Within r2SCAN ΔSCF on r2SCAN+rVV10 geometries, a surface Pd atom (bonded to 9 Pd, and to Si of the adsorbate; 0.1 Å above the adsorbate-free surface's top heavy atom; Pd-Pd 2.70 to 2.85 Å, Pd-adsorbate Si 2.25 Å) beside reacted SiH2Cl2 (split into Cl2Si (on Pd) and 2 × H (on Pd)) on bare Pd(111) (coverage 0.95 per nm²) (remark: its lab check passed, but had no case like this; other products may be lower) is found to have a Pd 3d5/2 binding energy (referenced to the Fermi level, calibrated to one measured line) of 335.90 eV, a ΔBE(Pd 3d5/2) vs. the substrate peak of 0.81 eV, an initial-state component of the Pd 3d5/2 binding energy shift with respect to the substrate line of 0.23 eV and a Pd 3d5/2 final-state shift vs. the substrate line of 0.58 eV.